DFT results

Within r2SCAN, YNiGe3 in Cmmm is found to have an average on-site force constant of Y of 106 N/m, an average on-site force constant of Ni of 170 N/m and an average on-site force constant of Ge of 142 N/m. CaMn(SeO4)2 in I-4m2 was studied in r2SCAN+U, where its shortest Se–O distance equals 1.64 Å, its shortest Mn–O distance equals 2.31 Å and its shortest Ca–O distance equals 2.34 Å. Sc$_{3}$SnC in Pm$\bar{3}$m, cubic was studied in r2SCAN, where its phonon contribution to the Helmholtz free energy (T = 50 K) equals 47 meV atom⁻¹, its phonon contribution to the Helmholtz free energy (T = 100 K) equals 45 meV atom⁻¹, its phonon contribution to the Helmholtz free energy (T = 200 K) equals 32 meV atom⁻¹, its phonon contribution to the Helmholtz free energy (T = 298 K) equals 10 meV atom⁻¹, its phonon contribution to the Helmholtz free energy (T = 600 K) equals -97 meV atom⁻¹ and its phonon contribution to the Helmholtz free energy (T = 1000 K) equals -297 meV atom⁻¹. Within r2SCAN, Be$_{2}$Sn$_{2}$AsP$_{3}$ in C2, monoclinic (at T = 300 K) is found to have a third- to second-order force ratio F$_{3}$/F$_{2}$ in percent at classical thermal displacements of 16, a percentage of the inverse lifetime of heat-carrying phonons due to four-phonon collisions of 5 and a percentage contribution of tunneling to thermal conductivity of 0.00.